Computed values

According to r2SCAN, ordered Mg0.5Zn0.5Sc (No. 225) has an e-ph coupling constant of 0.296 and a mean free path of electrons at 300 K of 4.223 nm.
According to r2SCAN, ordered W0.5Mo0.5 (No. 227) has an e-ph coupling constant of 0.311 and a mean free path of electrons at 300 K of 14.86 nm.